Calculated properties

Compound, Space group, Theory, Result
NpRbCsO4, "I4mm, No. 107", r²SCAN shifted to the HSE06 gap, long-wavelength refractive index 1.91; ion-clamped dielectric constant 3.66; optical constant n at 589 nm 1.97; birefringence in the long-wavelength limit 0.002; birefringence Δn at 589 nm 0.025; Abbe number 23
HgPdF5, C2/c, r²SCAN shifted to the HSE06 gap, long-wavelength refractive index 2.06; ion-clamped dielectric constant 4.25; optical constant n at 589 nm 2.35; birefringence in the long-wavelength limit 0.497; birefringence Δn at 589 nm 0.984; threshold energy for direct absorption of 1 per micrometer 2.39 eV
NaFeCl3, P21/m, r²SCAN+U+rVV10 shifted to the HSE06 gap, long-wavelength refractive index 1.76; ion-clamped dielectric constant 3.08; optical constant n at 589 nm 1.79; birefringence in the long-wavelength limit 0.060; birefringence Δn at 589 nm 0.069; Abbe number 33
FeNi3Li3O8, "P-1, No. 2", r²SCAN+U shifted to the HSE06 gap, long-wavelength refractive index 2.42; ion-clamped dielectric constant 5.86; optical constant n at 589 nm 2.71; birefringence in the long-wavelength limit 0.386; birefringence Δn at 589 nm 0.527; threshold energy for direct absorption of 1 per micrometer 2.38 eV
Au2ZnF8, "C2/m, No. 12", r²SCAN+rVV10 shifted to the HSE06 gap, long-wavelength refractive index 1.74; ion-clamped dielectric constant 3.02; optical constant n at 589 nm 1.77; birefringence in the long-wavelength limit 0.278; birefringence Δn at 589 nm 0.304; Abbe number 30
WSnF6, "C2/c, No. 15", r²SCAN+U shifted to the HSE06 gap, long-wavelength refractive index 1.72; ion-clamped dielectric constant 2.96; optical constant n at 589 nm 1.78; birefringence in the long-wavelength limit 0.051; birefringence Δn at 589 nm 0.096; threshold energy for direct absorption of 1 per micrometer 3.69 eV
CmSI, "R-3m, No. 166", r²SCAN+rVV10 shifted to the HSE06 gap, long-wavelength refractive index 2.29; ion-clamped dielectric constant 5.26; optical constant n at 589 nm 2.40; birefringence in the long-wavelength limit 0.053; birefringence Δn at 589 nm 0.066; Abbe number 16
PdNiZnO4, "Imma, No. 74", r²SCAN+U shifted to the HSE06 gap, long-wavelength refractive index 2.51; ion-clamped dielectric constant 6.31; optical constant n at 589 nm 2.87; birefringence in the long-wavelength limit 0.144; birefringence Δn at 589 nm 0.195; threshold energy for direct absorption of 1 per micrometer 2.03 eV